* LaSc2Al2 intermetallic (#127): r²SCAN lattice constant a 8.606 Å, lattice constant c 3.099 Å, density 4.091 g/cm³, mean distance to the nearest neighbour 2.962 Å, shortest distance between two atoms 2.927 Å